First-principles data

We ran r2SCAN+rVV10 on TMSCl on clean NiO(100) (adsorbed as the whole molecule, 0.73 per square nanometre) (remark: no Hubbard U) and found that its shortest adsorbate–surface Cl–Ni distance is 2.51 Å and its largest adsorption-induced change in Si-Cl bond length is 0.029 Å.